Hartree-Fock gives monoclinic C16H28CuN2O2 [C2/c, monoclinic] (under biaxial strain of -2.25% in the (100) plane, other dimensions fixed) a magnetic moment of 0.02 μ_B/atom.